Simulation summary

According to DFT (r2SCAN), a neutral vacant silicon site (Va_Si) in GSO (gadolinium oxyorthosilicate) (Si-rich) has a defect formation energy of 11.95 eV.